Computed values

At the PBEsol on r2SCAN geometries level, the recoil ejection of MoH from the surface of H-modified Mo(110) (10.7 H nm⁻² added to the bare surface) (MoH incl. shared ligands, outward surface-normal kick, 10 Mo-Mo, 2 Mo-H, 2 H-Mo surface bonds, Mo 1.06 Å below the top atom, 0.84 nm² cell, 0 K) (remark: the same calculation in r2SCAN missed its lab check on differences between elements' cohesive energies) shows an unrelaxed removal energy of neutral MoH (all atoms fixed) of 10.16 eV.
According to HSE06 on r2SCAN geometries, the recoil ejection of HfCl from the surface of amorphous HfO<sub>2</sub> (6.7 OH per nm²) after substitution of Cl for OH at 0.8 per nm² (T = 0 K, supercell area 1.19 nm², outward normal recoil of the whole HfCl species, with its Hf atom 2.19 Å deeper than the topmost atom and 6 Hf–O bonds to the surface) (remark: not checked against measurements; a learned potential made the glass) has an unrelaxed removal energy of neutral HfCl (all atoms fixed) of 20.87 eV.